DFT (r2SCAN) run on amorphous indium gallium oxide with an atomic In:Ga ratio of 3:1, In atom (bonded to 6 O; 3.12 Å from the defect) at interstitial H (charge +1; as a hydroxyl; nearest metals Ga at 2.4 Å, In at 2.6 Å, In at 2.7 Å, In at 2.8 Å and In at 3.1 Å) (remark: not checked against measurements; a learned potential made the glass; without the cell's charged background, about 0.2 eV higher per unit of positive charge; with the core hole its sign may differ) finished: initial-state chemical shift of the In 1s binding energy from its mean in the defect-free film = -0.66 eV, defect-induced initial-state shift in the In 1s binding energy of the same atom = 0.13 eV
DFT (r2SCAN) run on amorphous indium gallium oxide with an atomic In:Ga ratio of 1:1, In atom (with a share of the trapped electrons; neighbours O at 2.08, 2.23, 2.29 and 2.34 Å; nearest metal In at 2.87 Å; 2.04 Å from the defect) at an O vacancy holding one H (charge -1; as H on metal; the missing O was bonded to 4 In; nearest metals In at 2.0 Å, In at 2.1 Å, In at 2.3 Å, In at 2.4 Å and In at 3.8 Å) (remark: not checked against measurements; a learned potential made the glass; it may ionize in a larger cell; metals trap two of the electrons, and in HSE06 such forms are almost never as stable as charge +1; without the cell's charged background, about 0.2 eV higher per unit of positive charge; with the core hole its sign may differ) finished: initial-state chemical shift of the In 1s binding energy from its mean in the defect-free film = -0.17 eV, defect-induced initial-state shift in the In 1s binding energy of the same atom = -0.12 eV
DFT (r2SCAN) run on amorphous indium gallium oxide with an atomic In:Ga ratio of 2:1, In atom (bonded to 5 O; to 6 O without the defect; 2.87 Å from the defect) at interstitial H (charge -1; as a hydroxyl; nearest metals In at 2.6 Å, In at 2.6 Å, In at 2.6 Å, Ga at 2.8 Å and In at 2.9 Å) (remark: not checked against measurements; a learned potential made the glass; it may ionize in a larger cell; metals trap two of the electrons, and in HSE06 such forms are almost never as stable as charge +1; without the cell's charged background, about 0.2 eV higher per unit of positive charge; with the core hole its sign may differ) finished: initial-state chemical shift of the In 1s binding energy from its mean in the defect-free film = -0.10 eV, defect-induced initial-state shift in the In 1s binding energy of the same atom = -0.24 eV
DFT (r2SCAN) run on amorphous oxide with a metal composition of In:Ga:Zn = 3:2:1, In atom (bonded to 6 O; 2.39 Å from the defect) at interstitial H (charge -1; as a hydroxyl; nearest metals In at 2.4 Å, Zn at 2.4 Å, In at 2.5 Å, Ga at 2.6 Å and In at 3.1 Å) (remark: not checked against measurements; a learned potential made the glass; metals trap two of the electrons, and in HSE06 such forms are almost never as stable as charge +1; without the cell's charged background, about 0.2 eV higher per unit of positive charge; with the core hole its sign may differ) finished: initial-state chemical shift of the In 1s binding energy from its mean in the defect-free film = 0.46 eV, defect-induced initial-state shift in the In 1s binding energy of the same atom = 0.44 eV
DFT (r2SCAN) run on amorphous indium zinc oxide with an atomic In:Zn ratio of 5:1, In atom (neighbours O at 2.01, 2.04, 2.09 and 2.19 Å; nearest metal In at 3.25 Å; 2.42 Å from the defect) at an O vacancy (charge +2; the missing O was bonded to 3 In; nearest metals In at 2.3 Å, In at 2.4 Å, In at 2.4 Å, In at 3.2 Å and In at 3.5 Å) (remark: not checked against measurements; a learned potential made the glass; without the cell's charged background, about 0.2 eV higher per unit of positive charge; with the core hole its sign may differ) finished: initial-state chemical shift of the In 1s binding energy from its mean in the defect-free film = 0.64 eV, defect-induced initial-state shift in the In 1s binding energy of the same atom = 0.74 eV
DFT (r2SCAN) run on amorphous oxide with a metal composition of In:Ga:Zn = 3:1:1, In atom (bonded to 6 O; to 5 O without the defect; 2.45 Å from the defect) at interstitial H (charge -1; as a hydroxyl; nearest metals Zn at 2.3 Å, In at 2.4 Å, In at 2.5 Å, In at 3.0 Å and In at 3.2 Å) (remark: not checked against measurements; a learned potential made the glass; it may ionize in a larger cell; metals trap two of the electrons, and in HSE06 such forms are almost never as stable as charge +1; without the cell's charged background, about 0.2 eV higher per unit of positive charge; with the core hole its sign may differ) finished: initial-state chemical shift of the In 1s binding energy from its mean in the defect-free film = -0.30 eV, defect-induced initial-state shift in the In 1s binding energy of the same atom = -0.24 eV
DFT (r2SCAN) run on amorphous In-Ga-Zn oxide (In:Ga:Zn = 2:1:2), In atom (bonded to 4 O; to 5 O without the defect; 2.59 Å from the defect) at interstitial H (charge -1; as a hydroxyl; nearest metals In at 2.6 Å, In at 2.7 Å, Ga at 2.7 Å, In at 2.8 Å and In at 3.0 Å) (remark: not checked against measurements; a learned potential made the glass; it may ionize in a larger cell; metals trap two of the electrons, and in HSE06 such forms are almost never as stable as charge +1; includes a lasting rearrangement of the glass; without the cell's charged background, about 0.2 eV higher per unit of positive charge; with the core hole its sign may differ) finished: initial-state chemical shift of the In 1s binding energy from its mean in the defect-free film = 0.26 eV, defect-induced initial-state shift in the In 1s binding energy of the same atom = 0.45 eV
DFT (r2SCAN) run on amorphous In-Zn oxide (In:Zn = 1:2), In atom (neighbours O at 2.09, 2.13, 2.20, 2.25, 2.27 and 2.32 Å; nearest metal Zn at 2.95 Å), defect-free, quenched sample 5 (remark: not checked against measurements; a learned potential made the glass) finished: initial-state chemical shift of the In 1s binding energy from its mean in the defect-free film = -0.19 eV
DFT (r2SCAN) run on amorphous oxide with a metal composition of In:Ga:Zn = 2:1:3, In atom (bonded to 6 O; 2.63 Å from the defect) at interstitial H (charge -1; as a hydroxyl; nearest metals Zn at 2.6 Å, Zn at 2.6 Å, In at 2.6 Å, In at 2.8 Å and In at 2.8 Å) (remark: not checked against measurements; a learned potential made the glass; it may ionize in a larger cell; metals trap two of the electrons, and in HSE06 such forms are almost never as stable as charge +1; includes a lasting rearrangement of the glass; without the cell's charged background, about 0.2 eV higher per unit of positive charge; with the core hole its sign may differ) finished: initial-state chemical shift of the In 1s binding energy from its mean in the defect-free film = 0.03 eV, defect-induced initial-state shift in the In 1s binding energy of the same atom = 0.08 eV
DFT (r2SCAN) run on amorphous oxide with a metal composition of In:Ga:Zn = 5:1:6, In atom (bonded to 5 O; 3.72 Å from the defect) at an O vacancy holding one H (charge -1; as H on metal; the missing O was bonded to 2 In and 1 Ga; nearest metals Ga at 1.6 Å, In at 1.7 Å, In at 2.4 Å, Zn at 3.3 Å and Zn at 3.7 Å) (remark: not checked against measurements; a learned potential made the glass; it may ionize in a larger cell; metals trap two of the electrons, and in HSE06 such forms are almost never as stable as charge +1; without the cell's charged background, about 0.2 eV higher per unit of positive charge; with the core hole its sign may differ) finished: initial-state chemical shift of the In 1s binding energy from its mean in the defect-free film = 0.12 eV, defect-induced initial-state shift in the In 1s binding energy of the same atom = 0.04 eV
DFT (r2SCAN) run on amorphous indium gallium oxide with an atomic In:Ga ratio of 1:5, In atom (bonded to 5 O; 2.50 Å from the defect) at an O vacancy (charge +2; the missing O was bonded to 2 In and 2 Ga; nearest metals Ga at 1.7 Å, Ga at 2.2 Å, In at 2.5 Å, In at 2.9 Å and Ga at 3.1 Å) (remark: not checked against measurements; a learned potential made the glass; includes a lasting rearrangement of the glass; without the cell's charged background, about 0.2 eV higher per unit of positive charge; with the core hole its sign may differ) finished: initial-state chemical shift of the In 1s binding energy from its mean in the defect-free film = 0.05 eV, defect-induced initial-state shift in the In 1s binding energy of the same atom = 0.14 eV
DFT (r2SCAN) run on amorphous indium zinc oxide with an atomic In:Zn ratio of 2:1, In atom (bonded to 5 O; 3.56 Å from the defect) at an O vacancy (charge +2; the missing O was bonded to 3 In; nearest metals In at 2.0 Å, In at 2.3 Å, Zn at 3.3 Å, In at 3.3 Å and In at 3.6 Å) (remark: not checked against measurements; a learned potential made the glass; the structure isn't a minimum in HSE06; includes a lasting rearrangement of the glass; without the cell's charged background, about 0.2 eV higher per unit of positive charge; with the core hole its sign may differ) finished: initial-state chemical shift of the In 1s binding energy from its mean in the defect-free film = 0.34 eV, defect-induced initial-state shift in the In 1s binding energy of the same atom = 0.14 eV
DFT (r2SCAN) run on amorphous In₂O₃, In atom (bonded to 6 O; 2.99 Å from the defect) at interstitial H (charge +1; as a hydroxyl; nearest metals In at 2.4 Å, In at 2.6 Å, In at 2.7 Å, In at 2.9 Å and In at 3.0 Å) (remark: not checked against measurements; a learned potential made the glass; without the cell's charged background, about 0.2 eV higher per unit of positive charge; with the core hole its sign may differ) finished: initial-state chemical shift of the In 1s binding energy from its mean in the defect-free film = -0.21 eV, defect-induced initial-state shift in the In 1s binding energy of the same atom = 0.06 eV
DFT (r2SCAN) run on amorphous oxide with a metal composition of In:Ga:Zn = 1:3:2, In atom (bonded to 6 O; to 5 O without the defect; 2.49 Å from the defect) at interstitial H (charge +1; as a hydroxyl; nearest metals Ga at 2.4 Å, In at 2.5 Å, In at 2.5 Å, Zn at 2.7 Å and Ga at 2.9 Å) (remark: not checked against measurements; a learned potential made the glass; without the cell's charged background, about 0.2 eV higher per unit of positive charge; with the core hole its sign may differ) finished: initial-state chemical shift of the In 1s binding energy from its mean in the defect-free film = 0.37 eV, defect-induced initial-state shift in the In 1s binding energy of the same atom = 0.01 eV
DFT (r2SCAN) run on amorphous oxide with a metal composition of In:Ga:Zn = 2:3:1, In atom (bonded to 6 O; 3.05 Å from the defect) at interstitial H (charge -1; as H on metal; nearest metals Ga at 1.6 Å, Ga at 2.3 Å, Ga at 2.5 Å, Ga at 2.7 Å and Ga at 3.0 Å) (remark: not checked against measurements; a learned potential made the glass; usually not the lowest form at this charge; without the cell's charged background, about 0.2 eV higher per unit of positive charge; with the core hole its sign may differ) finished: initial-state chemical shift of the In 1s binding energy from its mean in the defect-free film = 0.18 eV, defect-induced initial-state shift in the In 1s binding energy of the same atom = 0.04 eV
DFT (r2SCAN) run on amorphous In-Ga-Zn oxide (In:Ga:Zn = 10:1:1), In atom (bonded to 5 O; 3.96 Å from the defect) at an O vacancy (charge 0; the missing O was bonded to 3 In and 1 Zn; nearest metals In at 2.1 Å, In at 2.1 Å, Zn at 2.6 Å, In at 2.9 Å and Zn at 3.7 Å) (remark: not checked against measurements; a learned potential made the glass; with the core hole its sign may differ) finished: initial-state chemical shift of the In 1s binding energy from its mean in the defect-free film = 0.11 eV, defect-induced initial-state shift in the In 1s binding energy of the same atom = 0.13 eV